Calculated properties

1. Σ27 (552)[1-10] symmetric tilt grain boundary in bcc Ta: PBEsol + Landauer transport (remark: the same calculation in r2SCAN missed its lab check; may depend on the cell's size) RA 0.804 fΩ m², electron reflection coefficient R (mean) 58.6 %, area-normalized Landauer conductance 0.7288 ×10¹⁵ S/m²